Computed values

PET-OMat-S (machine-learned potential) predicts that HfSb in P213 has a shear modulus (VRH average) of 43.98 GPa, a VRH Young's modulus of 116.1 GPa, a C$_{11}$ of 195.8 GPa, a C$_{12}$ of 62.92 GPa, a C$_{44}$ of 33.17 GPa and a Voigt-Reuss-Hill Poisson ratio ν$_{VRH}$ of 0.320. HSE predicts that SrPdTl in P$\bar{6}$2m, hexagonal has a shear modulus (VRH average) of 21.32 GPa, a VRH Young's modulus of 55.93 GPa, a C$_{11}$ of 73.33 GPa, a C$_{12}$ of 37.42 GPa, a C$_{13}$ of 39.46 GPa and a C$_{33}$ of 66.95 GPa.